First-principles data

Q: What does HSE give for a neutral Si interstitial in Hf2ZrPd4Si4 (C2/m) (33-atom cell, from the pure elements) (remark: doubtful: it includes the strain energy of another functional's geometry)?
A: The defect formation energy is 3.04 eV.

Task: estimate the PET-OMAD-S (machine-learned potential) result for Cs2BaCdHgS4 (Cm).
Answer: volume 31.0 Å³/atom

Task: estimate the GGA-PBEsol result for Sc5AuAl4 (110) (P4/mmm) (7.1 Å thick film).
Answer: surface energy 1.46 J/m2

Task: estimate the r²SCAN result for a carbon atom occupying a nitrogen lattice site (C_N) (site 1 of 6) in Sn2GeSi3N8 (Cm) (1 in every 16 substituted).
Answer: lattice constant a 10.16 Å, lattice constant b 5.847 Å, lattice constant c 5.934 Å, mean distance from the doped site to its 4 nearest neighbours 2.020 Å and change in volume per atom 0.846 %

Task: estimate the PET-OMat-S+D3(BJ) (machine-learned potential) result for the (010) surface of MgAgInSe3 (Cm) (6.4 Å film).
Answer: surface energy 0.53 J/m2

Task: estimate the GGA-PBEsol result for Ir2Si (100) (Pnma) (10.5 Å thick film).
Answer: surface energy 2.72 J/m2

Task: estimate the BEEF-vdW result for a neutral Rh-on-As antisite (5-fold site) in Ca2TiRh4As3 (P-4m2) (30-atom cell, from the pure elements) (remark: doubtful: it includes the strain energy of another functional's geometry).
Answer: defect formation energy 2.30 eV

Task: estimate the HSE result for a titanium atom occupying a nickel lattice site (Ti_Ni) in nickel tantalate (P42/mnm) (1 in every 4 substituted) (remark: doubtful: it includes the strain energy of another functional's geometry).
Answer: substitution energy -2.21 eV

Task: estimate the LDA result for ordered W0.5Mo0.5 (100) (P4/nmm) (4.4 Å thick film).
Answer: work function 5.00 eV

Task: estimate the N12-SX result for Bi3PS3 (010) (P21/m) (10.2 Å thick film).
Answer: electron affinity 4.33 eV

Q: What does r²SCAN give for RbK2IrH6 (Fm-3m)?
A: The lattice constant a is 8.499 Å.

Task: estimate the SCAN result for a neutral Mg-on-Ga antisite in MgYGaS4 (Imma) (28-atom cell, from the pure elements) (remark: doubtful: it includes the strain energy of another functional's geometry).
Answer: defect formation energy -0.45 eV

Task: estimate the SG4 result for a cadmium atom occupying an indium lattice site (Cd_In) in Mg2NbIn (P4/mmm) (1 in every 8 substituted).
Answer: substitution energy 0.35 eV

Q: What does GGA-PBEsol give for Ti3Co2Cu3 (P-62m)?
A: The computed band gap is 0.00 eV.

Q: What does GGA-PBEsol give for a selenium atom occupying a bromine lattice site (Se_Br) in H4CoO2Br2 (C2/m) (1 in every 6 substituted)?
A: The net spin moment of the cell is 7.991 μB and the largest spin moment on one atom is 2.427 μB.

Q: What does r²SCAN give for a neutral missing sulfur atom (V_S) (3-fold site) in Ni4AuS8 (F-43m) (26-site supercell)?
A: The density of states within about 0.4 eV of the Fermi level is 0.493 states/eV per atom.

Q: What does vdW-DF-cx give for a tin atom occupying a germanium lattice site (Sn_Ge) in germanium(II) fluoride (P212121) (doped with 6.25% tin)?
A: The computed widest gap near the Fermi level is 3.971 eV and the computed gap between filled and empty levels is 3.971 eV.

Q: What does HSE give for Mg4IrPdGe2 (P-6m2)?
A: The elastic constant C33 is 149.4 GPa, the elastic constant C44 is 55.27 GPa and the Poisson's ratio (Hill average) is 0.248.

Task: estimate the r²SCAN result for MgNi2O4 (Cmcm).
Answer: lattice constant a 2.856 Å, lattice constant b 9.325 Å and lattice constant c 9.264 Å

Q: What does PET-OMat-S (machine-learned potential) give for FeCoSi (Pnma)?
A: The volume is 10.9 Å³/atom.

Task: estimate the r²SCAN result for a neutral Bi-on-Y antisite in Y4Bi3 (I-43d) (28-atom cell, Y-rich).
Answer: defect formation energy 3.59 eV

Q: What does GGA-PBEsol give for Ag2HgSiS3Te (Cm)?
A: The elastic Debye temperature is 193.2 K.

Q: What does r²SCAN give for cesium strontium bromide (10-11) (R-3) (13.4 Å thick film)?
A: The ionization energy is 6.19 eV.

Task: estimate the MGGAC result for HfFeRhAl (110) (F-43m) (10.8 Å thick film).
Answer: net moment 0.21 μB/atom